DFT results

r2SCAN predicts that Hf2Pd2Ag [P4/mbm, #127] has a nearest-neighbour bond length d(Hf–Pd) of 2.69 Å and a nearest-neighbour bond length d(Pd–Ag) of 2.94 Å. r2SCAN gives Ti3Pd2Zn2 [R-3m] a NN Ti–Ti separation of 2.54 Å and a nearest-neighbour bond length d(Pd–Zn) of 2.63 Å. r2SCAN gives AuSc3O6 [P-1, #2] a nearest-neighbour bond length d(Au–O) of 1.99 Å and a nearest-neighbour bond length d(Sc–O) of 2.07 Å. r2SCAN gives Sc4C7 [P21/c] a NN C–C separation of 1.31 Å and a nearest-neighbour bond length d(Sc–C) of 2.23 Å.